First-principles data

## B on Si's site near the interface of SiO2 on Si(001), 3.7 Å into the Si from interface 1
TASK results
remark: one site in one model; shallow levels aren't counted
stable charge across the gap of Si: -1 e